First-principles data

Q: What does DFT-HSE06 give for a sulfur-on-arsenic substitution complexed with a silicon-on-gallium substitution in cubic GaAs?
A: The binding energy (positive if they attract) (S_As(+1) + Si_Ga(+1) → S_As–Si_Ga(+2)) is -0.62 eV, the binding energy (positive if they attract) (S_As(+1) + Si_Ga(+1) + e⁻ → S_As–Si_Ga(+1)) is -0.27 eV and the binding energy (positive if they attract) (S_As(+1) + Si_Ga(+1) + 2 e⁻ → S_As–Si_Ga(0)) is 0.05 eV.